Calculated properties

crystal, space group, method, volume per atom [Å³ per atom]
Bi2 Ca4 O1, I4/mmm, DFT (PBE), 27.0